Simulation summary

Compound, Symmetry, Case, Functional, Result
silicon containing 10^19.92 B atoms/cm³ and 10^20 Sn atoms/cm³ as grown in a 10^−6 bar hydrogen ambient at 1200 °C, -, -, VASP (PBEsol), log₁₀ of the free-hole density nh in cm⁻³ 19.92; thermal ionisation energy of the acceptor 0.0263 eV; decimal logarithm of the compensation charge density in cm⁻³ 13.23; dopant chemical potential relative to saturation -0.120 eV
YTiSi, P4/nmm, (001) surface, r²SCAN, surface formation energy 0.83 J/m2